PBEsol predicts that KLaTi2O6 (Amm2) (remark: doubtful) has a shear modulus (Hill average) of 88.24 GPa, a Young's modulus (Hill average) of 224.4 GPa, a Poisson's ratio (Hill average) of 0.271, a longitudinal speed of sound in a polycrystal of 7.343 km/s, a transverse speed of sound in a polycrystal of 4.113 km/s and an elastic Debye temperature of 599.2 K.